Simulation summary

LiTiSi₂O₆ pyroxene(001), d_slab = 7.4 Å / DFT-PBEsol (remark: doubtful) / surface energy per unit area: 1.53 J m-2
K₂Ag₂GeSe₄(010) (space group Fddd), d_slab = 10.2 Å / DFT-PBEsol / surface energy per unit area: 0.25 J m-2
CuZr₂Sb₃ (space group P4̄m2), germanium on the antimony site (8-fold site), 1 out of 12 / DFT-PBEsol / a-axis lattice constant: 3.860 Å / unit-cell edge length c: 8.524 Å / average nearest-neighbor distance at the 8-coordinate dopant site: 2.775 Å / change in cell volume per atom: -1.222 %
Ti₂Pt₉In (space group P4/mmm), molybdenum on the titanium site, 1 out of 4 / HISS / electronic DOS in a window of about ±0.4 eV centered on the Fermi energy: 0.284 states/eV per atom / spin polarisation in the vicinity of the Fermi level: 12.60 % / total magnetization of the cell: 1.141 Bohr magnetons / maximum site-projected spin moment: 1.084 Bohr magnetons
L12 FePt₃, zirconium on the iron site, 1 out of 8 / DFT-PBEsol (remark: not the ground state) / electronic DOS in a window of about ±0.4 eV centered on the Fermi energy: 1.038 states/eV per atom / spin polarisation in the vicinity of the Fermi level: -36.86 % / total magnetization of the cell: 30.38 Bohr magnetons / maximum site-projected spin moment: 3.329 Bohr magnetons
InAl₅P₄As₂ (space group Pm), neutral missing phosphorus atom (site 2 of 4), vs. pure elements, 24 atoms/cell / DFT-HSE06 (remark: doubtful: it includes the strain energy of another functional's geometry) / defect formation energy: 4.43 eV
Mg₃MoN₄(001) (space group C2/m), d_slab = 12.1 Å / HISS / IP: 5.18 eV
NiRhF6 (space group R-3), neutral F vacancy, 32-atom cell / r2SCAN+rVV10 / calculated largest energy gap near the Fermi level: 0.819 eV / calculated occupied-unoccupied gap: 0.000 eV
Ca₂Pd₃AuSi₄ (space group P4̄m2), indium on the gold site, 1 out of 4 / rVV10 / electronic DOS in a window of about ±0.4 eV centered on the Fermi energy: 0.455 states/eV per atom
ordered BaS₀.₂₅Se₀.₇₅(112̄0) (space group R3̄m), d_slab = 4.6 Å / DFT-PBEsol / IP: 4.18 eV
PtTa₂Se₆, neutral missing selenium atom (site 1 of 3) in a sheet, 27-atom host supercell / r2SCAN+D3(BJ)-ATM / electronic DOS in a window of about ±0.4 eV centered on the Fermi energy: 0.202 states/eV per atom
Pb₂TiSnO₆ (space group R3), bismuth on the lead site (site 2 of 2), 1 out of 8 / DFT-r2SCAN / a-axis lattice constant: 5.322 Å / unit-cell edge length c: 20.56 Å / average nearest-neighbor distance at the 3-coordinate dopant site: 2.109 Å / change in cell volume per atom: -0.206 %